hybrid DFT (HSE06) run on BN (space group F-43m), Mn on B's site, charge +1, spin 1/2, about D2d symmetry, nucleus: N with 3 B at 1.55 to 1.57 Å and 1 Mn at 1.75 Å, 1.75 Å from the atom with the most spin, mean of 4 alike finished: ¹⁴N Fermi contact hyperfine constant = -4.67 MHz, ¹⁴N dipolar HFCC A_dip (A∥ = A_iso + 2A_dip) = -1.73 MHz, spin density integrated over the atom's Voronoi cell = -0.020 electrons, s-projected spin magnetization within the atom's PAW sphere = -0.002 electrons, net p-electron spin within the atom's projector augmented-wave sphere = -0.022 electrons
LC-ωPBE-D3(BJ)/SMD//B3LYP-D4 with no outer waters run on aqueous conversion of [Fe(C6H19N4)(OH)(H2O)2]³⁺ (distorted octahedral, sextet, ligand bound by 3 amine N, protonated at amine N) to [Fe(C6H19N4)(OH)(H2O)2]³⁺ (octahedral, doublet, ligand bound by 3 amine N, protonated at amine N), ligand, in any protonation state: triethylenetetramine (remark: not checked against measurements) finished: standard-state Gibbs free energy change (25 °C) = 22.9 kJ mol⁻¹
RPBE//r²SCAN+rVV10 run on clean (01-12) surface of Cr2O3, reaction Cr(CH3COO)* + CH3COOH(g) → Cr(CH3COO)2* + H* (on O) at a top Cr atom (originally bonded to 5 O), A = 1.32 nm² per surface cell (remark: not checked against measurements; a state may be metastable) finished: ΔE of ligand uptake = -0.87 eV
CCSD(T)//ωB97X-D3(BJ) run on the gas-phase dissociative electron attachment e⁻ + SnMe3(iPr) → SnMe3 + iPr⁻ (remark: not checked against measurements) finished: minimum energy thermochemically required for the reaction at 0 K = 2.97 eV
DFT (r2SCAN) run on O vacancy near the interface of ZrO2/SiO2 on the Si(001) substrate, 0.8 Å into amorphous SiO2 from interface 3 (second SiO2/ZrO2 interface), site bonded to 1 Si and 2 Zr (remark: one site in one model; a nearby site is lower; a lower state of another sort isn't counted; not converged with the cell's size; the same calculation in HSE06 missed its lab check) finished: ε(+2/0) − E_VBM, Si = 0.05 eV
transition-state theory with Eckart tunneling on ωB97M-V//ωB97X-D3(BJ) run on Ta(OH)2Br3 + H2O → Ta(OH)3Br2 + HBr (gas-phase protonolysis) (remark: this method missed its lab check on rates; a lower saddle may exist) finished: decadic logarithm of the fraction of reactive collisions in the infinite-pressure limit at 100 °C = -4.4, decadic logarithm of the fraction of reactive collisions in the infinite-pressure limit at 200 °C = -4.6, decadic logarithm of the fraction of reactive collisions in the infinite-pressure limit at 300 °C = -4.7, decadic logarithm of the fraction of reactive collisions in the infinite-pressure limit at 400 °C = -4.7
r²SCAN+rVV10//rev-vdW-DF2 run on CH3OH* dissociation to CH3O* + H* on Br/Mo(321) with 6.3 Br atoms/nm², lateral cell area: 1.11 nm² (remark: the same calculation in rev-vdW-DF2 missed its lab check on clean surfaces' barriers) finished: reaction barrier measured from the adsorbed reactant = 0.36 eV, transition-state energy relative to the separately adsorbed products = 1.83 eV, change in transition-state energy from the clean surface, with both energies relative to the gas = 0.25 eV
TASK run on interstitial carbon near the interface between amorphous Al2O3 and the underlying amorphous InGaZn4O7, 5.7 Å into the amorphous InGaZn4O7 from interface 2, bonded to 3 O at charge +4, bonded to 1 In + 2 O at charge +2 (remark: one site in one model; a metastable level in HSE06; the glass itself may hold the carrier; includes a wider rearrangement of the stack; not converged with the cell's size; its depth differs with its charge; the same calculation in HSE06 missed its lab check) finished: thermodynamic charge-state transition energy (+3/+2) measured from the valence band top of amorphous InGaZn4O7 = 0.48 eV
HSE06-D3//r²SCAN+rVV10 run on iPrOH adsorbed on fluorinated monoclinic ZrO2(-111), with 18.0 F per nm², coverage 0.75 per nm², intact (remark: not checked against measurements; the surface is metastable, as it has a lower form; a bond of the surface opens) finished: binding energy to the surface (negative if bound) = -1.51 eV
rev-vdW-DF2 run on HCO adsorbed on Rh(111) precovered with 1.9 (EtCp) per nm², 1.57 nm² cell finished: d_min(C–Rh), adsorbate C to surface Rh = 2.06 Å, d_min(O–Rh), adsorbate O to surface Rh = 2.12 Å, r(C–H) within the adsorbate = 1.11 Å, r(C–O) within the adsorbate = 1.30 Å
r²SCAN+rVV10 run on hydroxylated bixbyite In2O3(111), with 3.4 bridging OH per nm², reaction O-H* + SiCl4 → O-SiCl3* + HCl (first ligand exchange), lateral cell size 1.78 nm² (remark: the saddle covers only a later part of the step; charges from the smooth valence density) finished: net Bader charge of the reacting O at the TS = -1.48 e, net Bader charge of the reacting H at the TS = 0.48 e, net Bader charge of the reacting Si at the TS = 2.98 e, net Bader charge of the reacting Cl at the TS = -0.52 e
LAK on r²SCAN geometries run on a-InGaZnO (In:Ga:Zn = 5:1:6), In atom (neighbours O at 2.06, 2.08, 2.11 and 2.26 Å; nearest metal In at 2.97 Å; 1.98 Å from the defect) at an O vacancy holding one H (charge 0; as H on metal; the missing O was bonded to 2 In and 2 Zn; nearest metals Zn at 1.9 Å, In at 2.0 Å, In at 2.0 Å, Zn at 2.3 Å and Zn at 3.1 Å) (remark: a learned potential made the glass; it may ionize in a larger cell; this form is never the stable one in HSE06) finished: s-projected atomic spin population (PAW sphere) = 0.008 electrons, α minus β p-electron population in the atom's PAW sphere = 0.010 electrons, d contribution to the atomic spin moment inside the PAW sphere = 0.005 electrons